Simulation summary

the surface reaction HI* + F* → HF* + I* on the Ru(0001) surface was studied in RPBE//rev-vdW-DF2 (remark: not checked against measurements), where its reaction energy at infinite separation of the adsorbed species equals -1.67 eV.

MoO(acac)(ad) → Mo(acac)(ad) + O(ad) on molybdenum (321) (acac: acetylacetonate) was studied in rev-vdW-DF2 (remark: this method puts whole depositions too far uphill), where its reaction energy at infinite separation of the adsorbed species equals 0.38 eV.